Within harmonic transition-state theory on r²SCAN+rVV10//rev-vdW-DF2, the bond-breaking step SiH4* → SiH3* + H* on bromine-precovered molybdenum (110), 3.6 Br nm⁻² (surface cell area 1.12 nm²) (remark: the same calculation in rev-vdW-DF2 missed its lab check on clean surfaces' barriers) is found to have a common logarithm of the reaction probability per surface collision from the gas phase at 300 °C, layer blocking not included of 0.0.